Calculated properties

- Hg$_2$ZnO$_3$(100) slab (space group Cmc2$_1$), 10.5 Å film: r2SCAN+D3(BJ) ionisation energy 5.45 eV
- Li$_2$EuGeS$_4$(100) slab (space group I$\bar{4}$2m), 6.5 Å film: r²SCAN ionisation energy 4.54 eV
- GaAl3P2Sb2 (space group Cm), (010) surface, 4.1 Å film: r²SCAN ionisation energy 5.66 eV
- CsTl$_2$NbTe$_4$(100) slab (space group I$\bar{4}$2m), 16.4 Å film: optB88-vdW ionisation energy 5.25 eV